* ordered Ge0.125Si0.875 in P-43m, #215: HSE formation enthalpy 0.0 eV per atom
* CuSiO3 in P63/m, #176: r2SCAN+U+rVV10 elastic shear modulus 24 GPa, Young's modulus 61 GPa
* SbP in P2/m, #10: a learned potential, on slabs that it relaxed and DFT didn't area-weighted surface energy of the Wulff shape (MLIP-relaxed slabs, no DFT relaxation) 0.44 J/m^2, area fraction of the dominant facet family in the Wulff shape (MLIP-relaxed slabs, no DFT relaxation) 43 %, flatness of the Wulff construction from slabs optimized with a machine-learned interatomic potential and not with DFT 1.54, elongation of the equilibrium crystal shape from slabs relaxed with a machine-learned potential rather than DFT 1.35, equilibrium morphology sphericity (slabs optimised by ML potential, not by DFT) 0.82
* HgZn3TeSe3 in R3m: r2SCAN+rVV10 theoretical density 6.24 g/cc, energy above the convex hull of competing phases 71 meV per atom, cohesive energy Ec 2.64 eV per atom
* Ca2TeSe in R-3m: r2SCAN+rVV10 calculated bandgap energy 1.9 eV
* Ga7Se10 in C2, #5: HSE calculated minimum direct energy gap 2.42 eV, calculated band gap with SOC 2.35 eV
* RuOsS4 in P21/c, #14: HSE calculated bandgap energy 0.8 eV
* ZrGe2 in P6222, #180: HSE magnetic moment per atom 0.0 μB per atom